DFT results

an independent-particle absorption spectrum with spin-orbit coupling (r2SCAN, with HSE06's shift) gives InS in P63/mmc, hexagonal (gap: HSE06, wavelength: 589, thickness: 500) a theoretical blueshift of the optical absorption onset from the electronic band gap, spin–orbit effects included of 0.10 eV, a n(589 nm) with SOC of 2.79 and a birefringence Δn at 589 nm including spin-orbit coupling of 0.218.